When the (103) surface of beta-BaZn2As2 [I4/mmm] is calculated with r2SCAN+rVV10, the surface energy per unit area is 0.62 J m-2. We ran r2SCAN+rVV10 on a (001) slab of KBi₃O₃SIF [P2₁/m] and found that its surface energy per unit area is 0.10 J m-2. When the (121) surface of Pb11GdSbTe17 [P1] is calculated with r2SCAN+rVV10 (remark: perhaps lowered by a distortion), the surface energy per unit area is 0.42 J m-2. We ran r2SCAN+rVV10 on the (110) surface of HgBe3Te4 [P-43m] and found that its surface energy per unit area is 0.42 J m-2. When a (001) slab of Nb₄Al [Fmmm] is calculated with r²SCAN, the surface energy per unit area is 2.10 J m-2. When a (012) slab of K₂Pd₂V₂OS₇ [P2₁] is calculated with r2SCAN+U+rVV10 (remark: may be polar), the surface energy per unit area is 0.46 J m-2. We ran r²SCAN on a (110) slab of Sr₁₁P₆O₂ [P-4m2] and found that its surface energy per unit area is 0.66 J m-2. We ran r²SCAN on a (111) slab of YPd [Pm-3m] and found that its surface energy per unit area is 1.23 J m-2. When a (101) slab of Ge₂Si [I4/mmm] is calculated with r²SCAN, the surface energy per unit area is 1.01 J m-2. We ran r²SCAN on the (11-20) surface of LaY2Ag3F12 [P3] and found that its surface energy per unit area is 0.60 J m-2. When a (221) slab of MgPd₂Ga [Fm-3m] is calculated with r²SCAN, the surface energy per unit area is 1.26 J m-2. We ran r²SCAN on a (111) slab of CaCu₇O₁₂ [Im-3] and found that its surface energy per unit area is 1.34 J m-2. When a (114) slab of scheelite SrWO₄ is calculated with r2SCAN+rVV10, the surface energy per unit area is 0.82 J m-2. We ran r²SCAN on a (221) slab of MgCd₂BeS₄ [C222₁] and found that its surface energy per unit area is 0.42 J m-2. When a (20-21) slab of Hf₃GeN₂ [P6₃/mmc] is calculated with r²SCAN, the surface energy per unit area is 1.76 J m-2. When a (111) slab of Sr₅Pt₆Ga₆ [Im-3m] is calculated with r²SCAN, the surface energy per unit area is 0.87 J m-2. We ran r2SCAN+rVV10 on a (10-10) slab of GdO [P6₃/mmc] and found that its surface energy per unit area is 1.40 J m-2. When a (101) slab of La₉Pt₂₆B₁₀ [I4/mmm] is calculated with r²SCAN, the surface energy per unit area is 1.51 J m-2. We ran r2SCAN+D4 on a (102) slab of Au₅Bi₂Sb₄ [C2/c] and found that its surface energy per unit area is 0.63 J m-2. We ran r²SCAN on a (001) slab of Na₂Li₂Sr₂CaSi₂N₆ [P1] and found that its surface energy per unit area is 0.80 J m-2. When a (101) slab of BaHf₂SnS₆ [P2₁/m] is calculated with r2SCAN+rVV10, the surface energy per unit area is 0.54 J m-2. We ran r2SCAN+rVV10 on the (100) surface of AsTe [Fm-3m] and found that its surface energy per unit area is 0.38 J m-2. We ran r²SCAN on a (105) slab of V₇Mn₆Fe₂ [I4/mmm] and found that its surface energy per unit area is 2.47 J m-2. We ran r²SCAN on the (331) surface of Zr6Pd16Si7 [Fm-3m] and found that its surface energy per unit area is 1.87 J m-2. When the (122) surface of Ca2Zr3O8 [P-1] is calculated with r²SCAN, the surface energy per unit area is 0.92 J m-2. We ran r2SCAN+U on the (311) surface of MnGa2O4 [Fd-3m] (remark: may be polar) and found that its surface energy per unit area is 1.49 J m-2. When the (210) surface of Sr3NTe [Pm-3m] is calculated with GGA-PBEsol, the surface energy per unit area is 0.36 J m-2. We ran r²SCAN on a (110) slab of Li₄Ir₇As₆ [Im-3m] and found that its surface energy per unit area is 1.55 J m-2. When a (301) slab of MgZr₄Pt₄Au₂Pb₄Sn [I-4] is calculated with r2SCAN+rVV10 (remark: may be polar), the surface energy per unit area is 1.51 J m-2. When a (311) slab of ZrCu₄Zn [F-43m] is calculated with r²SCAN, the surface energy per unit area is 1.86 J m-2. We ran GGA-PBEsol on a (10-12) slab of Ti₃Mo₂GeC₄ [P6₃/mmc] and found that its surface energy per unit area is 2.40 J m-2. When a (10-10) slab of Nb₂GaC MAX phase is calculated with r²SCAN, the surface energy per unit area is 2.01 J m-2.